Calculated properties

compound; system; theory; Si off-site displacement Δr [Å]
cubic GaP; Si_Ga defect, defect charge of +1; r2SCAN; 0.00